Simulation summary

SiO2/Si(110), Si dangling bond (backed by three Si, a centre of the Pb family) near the interface, 0.9 Å into the Si from interface 1, total charge 0, reaction: Si• + HF → Si-F + H | LC-ωPBE + transition-state theory with a kT/h prefactor (remark: one path at one site in one model; the released atom ends up bonded, not free; not checked against measurements) | lg(kf/s⁻¹), ZPE-corrected, at 125 °C: 0.6 | lg(kf/s⁻¹), ZPE-corrected, at 400 °C: 5.9 | log10 kr (s⁻¹, ZPE-corrected, T = 125 °C): -2.3 | log10 kr (s⁻¹, ZPE-corrected, T = 400 °C): 4.2
O vacancy near the (11-20)-oriented 4H-SiC/SiO2 interface, 0.0 Å into the amorphous SiO2 from interface 1, total charge 0, reaction: Si-Si + H2O → Si-OH + H-Si | RPBE + transition-state theory with a kT/h prefactor (remark: one path at one site in one model; an end point may not be fully relaxed; may include a change elsewhere in the stack; not checked against measurements) | lg(kf/s⁻¹), ZPE-corrected, at 125 °C: -0.2 | lg(kf/s⁻¹), ZPE-corrected, at 400 °C: 5.4 | log10 kr (s⁻¹, ZPE-corrected, T = 125 °C): -3.3 | log10 kr (s⁻¹, ZPE-corrected, T = 400 °C): 3.5
a regular In-O bond near the interface of amorphous SiO2 on amorphous InGaZnO4 (model 2), 0.2 Å into the amorphous SiO2 from interface 2, total charge 0, reaction: In-O + H2 → In-H + H-O | HISS + transition-state theory with a kT/h prefactor (remark: one path at one site in one model; may include a change elsewhere in the stack; not checked against measurements) | lg(kf/s⁻¹), ZPE-corrected, at 125 °C: -5.4 | lg(kf/s⁻¹), ZPE-corrected, at 400 °C: 2.3 | log10 kr (s⁻¹, ZPE-corrected, T = 125 °C): 9.8 | log10 kr (s⁻¹, ZPE-corrected, T = 400 °C): 11.3
O vacancy in the vicinity of the a-InGaZn4O7/a-HfO2 interface, 0.9 Å into the amorphous InGaZn4O7 from interface 2, total charge 0, reaction: the O vacancy + H2 → 2 H on its cations | r2SCAN + transition-state theory with a kT/h prefactor (remark: one path at one site in one model; more than one step, with one saddle converged; not checked against measurements) | lg(kf/s⁻¹), ZPE-corrected, at 125 °C: 9.8 | lg(kf/s⁻¹), ZPE-corrected, at 400 °C: 11.3 | log10 kr (s⁻¹, ZPE-corrected, T = 125 °C): 4.6 | log10 kr (s⁻¹, ZPE-corrected, T = 400 °C): 8.2
regular Si-O bond near the interface of SiO2 on Si0.75Ge0.25(001) strained to Si, 0.6 Å into the Si0.75Ge0.25 from interface 1, total charge 0, reaction: Si-O + H2O → Si-OH + H-O | RPBE + transition-state theory with a kT/h prefactor (remark: one path at one site in one model; not checked against measurements) | lg(kf/s⁻¹), ZPE-corrected, at 125 °C: -4.7 | lg(kf/s⁻¹), ZPE-corrected, at 400 °C: 2.7
O vacancy near the interfaces of HfO2 over SiO2 on Si(001), 0.3 Å into the Si from interface 1, the upper (001) face of Si against SiO2, total charge +1, reaction: Si-H-Si → Si-Si + H on a nearby anion | HISS + transition-state theory with a kT/h prefactor (remark: one path at one site in one model; not checked against measurements) | lg(kf/s⁻¹), ZPE-corrected, at 125 °C: -16.8 | lg(kf/s⁻¹), ZPE-corrected, at 400 °C: -4.5
V_O centre in the near-interface region of Al2O3 on cation-terminated In0.5Ga0.5As(001), 0.1 Å into the In0.5Ga0.5As from interface 1, the upper cation-terminated (001) face of In0.5Ga0.5As against Al2O3, total charge +1, reaction: H in the O vacancy → the vacancy + H on a nearby anion | HISS + transition-state theory with a kT/h prefactor (remark: one path at one site in one model; not checked against measurements) | lg(kf/s⁻¹), ZPE-corrected, at 125 °C: -8.1 | lg(kf/s⁻¹), ZPE-corrected, at 400 °C: 0.7 | log10 kr (s⁻¹, ZPE-corrected, T = 125 °C): -8.3 | log10 kr (s⁻¹, ZPE-corrected, T = 400 °C): 0.6
a Si dangling bond (backed by one Ge, one O and one Si) near the interface of HfO2/SiO2 on Si0.75Ge0.25(001) strained to Si, 0.6 Å into the Si0.75Ge0.25 from interface 1, the upper (001) face of Si0.75Ge0.25 against SiO2, total charge 0, reaction: Si-H + NH3 → Si-NH2 + H2 | HISS + transition-state theory with a kT/h prefactor (remark: one path at one site in one model; the molecule starts bonded to another atom; an end point may not be fully relaxed; more than one step, with one saddle converged; not checked against measurements) | lg(kf/s⁻¹), ZPE-corrected, at 125 °C: -36.2 | lg(kf/s⁻¹), ZPE-corrected, at 400 °C: -15.9